Calculated properties

Formula, Case, Theory, Average nearest-neighbour interatomic distance [Å], Film thickness measured between the outermost atomic centers [Å], min. internuclear distance [Å]
wurtzite GaN, "(10-10)-oriented surface, film thickness 5.5 Å", DFT (PBEsol), 1.841, 3.636, 1.816